DFT results

1. OTeTh in No. 129: r²SCAN, on the structure from r²SCAN, of the electrons alone, at long wavelengths r2SCAN refractive index 2.857, optical birefringence from the r2SCAN functional 0.417
2. CaVO2 in R-3m, start: r²SCAN: spin-polarised G₀W₀@r²SCAN lowest empty d level relative to the conduction band minimum (G0W0 on top of r²SCAN) 0.06 eV
3. Mn₂Pd₃ (110) in No. 65: r²SCAN workfunction 4.4 eV
4. ThNb2C2 in C2/c: r²SCAN+DMFT at 600 K with a fixed double counting magnetic-ion contribution to the states at the poorer edge of the DMFT gap (0 if there is no gap or a wide band sets it) 0.00 %
5. BeSiAsP in Cc, (22-3) surface: r²SCAN surface energy 1.1 J/m2
6. GeSbTi in No. 129: PBEsol+DMFT at 600 K with a fixed double counting, paramagnetic Eg (DMFT, paramagnetic) 0.0 eV, DFT+DMFT mass enhancement factor 1.14, DMFT-calculated electronic heat capacity coefficient per f.u. 3.5 mJ/(mol K²), largest single-axis instantaneous local moment from dynamical mean-field theory 1.65 μ_B, largest persistent on-site moment along one axis in the paramagnetic DMFT solution 0.12 μ_B
7. Rb₃SeTaTe₃ in No. 160: r²SCAN+rVV10 crystal density 4.61 g/cm^3, energy relative to competing phases 34 meV atom⁻¹, cohesive energy 3.65 eV/atom
8. Ba₂Ca₂OSb₂ in No. 139: r²SCAN+rVV10 ΔEf -1.9 eV/atom
9. Ba2PtB10 in Pbam, temperature: 300, bands: hse06, doping: 20: Boltzmann transport at a constant relaxation time (r²SCAN's bands fitted to HSE06's, with spin-orbit coupling) thermopower at 300 K for electron doping of 10²⁰ cm⁻³ within the constant scattering time approximation -80 uV/K, n-type conductivity mass at 300 K and a doping level of 10²⁰ cm⁻³ 0.33 m_0, complexity factor (n-type, 10²⁰ carriers/cm³, 300 K) 2.5, peak thermoelectric power factor (PF) for electrons at 300 K with a constant relaxation time of 10 fs 5.5 μW/(cm K²), maximum n-type power factor along the best axis at 300 K (τ = 10 fs) 8.2 μW/(cm K²), n-type PF_best/PF_worst at 300 K and the optimal doping for the best axis 4.0
10. CrMnO₆Y₂ in No. 14: r²SCAN incompressibility 194 GPa
11. Ag2Ga2Te3Se in C2: r²SCAN+rVV10 ΔEf -0.3 eV/atom
12. S₃SeSr₄ in No. 12: r²SCAN shear modulus μ 34 GPa, Young's modulus 82 GPa
13. B₄Cr in No. 229: r²SCAN crystal density 3.37 g/cm^3, energy relative to competing phases 983 meV atom⁻¹, cohesive energy 4.94 eV/atom, N(EF) 0.08 per eV per atom [expt.: B4Cr (orthorhombic, Pnnm): density 4.25 g/cm³]
14. Co₆MoTa (10-11) in No. 187: r²SCAN surface energy 2.9 J/m2
15. AlF₅Fe in No. 71: PBEsol+DMFT at 600 K, paramagnetic largest single-axis instantaneous local moment from dynamical mean-field theory 3.94 μ_B, largest persistent on-site moment along one axis in the paramagnetic DMFT solution 3.93 μ_B, DMFT band gap in the paramagnetic phase 5.0 eV
16. Ca₃Cr₂LaO₁₂Ti₂ (11-2) in No. 1: r²SCAN surface energy 1.3 J/m2
17. Ba5Cr5O14 in P-3m1: derived from the RPA on the spins' coupling (on r²SCAN+U's orbitals) ΔE_RPA = E(FM) − E(lowest antiparallel order) 90 meV per magnetic atom
18. CdMg₂Se₂Te in No. 36: HSEsol theoretical band gap 2.7 eV
19. Ni₄Sb₄Zr₃ in No. 121: r²SCAN cell volume per atom 20 Å^3/atom
20. orthorhombic Ba2SiO4 in Pnma: r²SCAN crystal density 5.44 g/cm^3, energy relative to competing phases -76 meV atom⁻¹, cohesive energy 6.14 eV/atom [expt.: density 5.4 g/cm³]
21. MnSnTe₄Tl₂ in No. 121: HSE theoretical band gap 1.1 eV
22. anti-Ruddlesden-Popper Sr4P2O in I4/mmm: the RPA on formation and cohesion (on r²SCAN's orbitals) formation energy E_f at the RPA level -1.77 eV/atom, atomisation energy per atom within the random phase approximation (RPA) 3.95 eV/atom
23. LiNbO3-type FeGaO₃: r²SCAN maximum altermagnetic spin splitting 0.25 eV, mean altermagnetic band splitting 0.030 eV, energy by which the lowest altermagnetic ordering is favored over its best non-AM competitor 68.8 meV per magnetic atom
24. AgCaF₅ in No. 2: r²SCAN ΔEf -2.4 eV/atom
25. AgCd₂InS₄ (11-1) in No. 8: r²SCAN+rVV10 surface energy 0.5 J/m2
26. C14H9N2Cl in P21: G₀W₀@r²SCAN, before the exciton theoretical G₀W₀ quasiparticle gap (excitonic effects neglected) 4.41 eV
27. YNi4B in P6/mmm: r²SCAN ΔEf -0.5 eV/atom
28. Ga₃Ta₅ in No. 140: r²SCAN shear modulus μ 111 GPa, Young's modulus 281 GPa
29. Cu₂GeS₃TeZn in No. 8: r²SCAN+rVV10 net magnetic moment μ 0.0 μB per atom
30. FeMnO₆Y₂ in No. 14: r²SCAN incompressibility 185 GPa
31. η-carbide-type Cu₂OTi₄: r²SCAN shear modulus μ 88 GPa, Young's modulus 224 GPa
32. I₄La (001) in No. 2: DD-RSH-CAM, as a correction to r²SCAN+rVV10 ionization energy (IE) calculated with the DD-RSH-CAM hybrid functional 7.18 eV, DD-RSH-CAM electron affinity 4.50 eV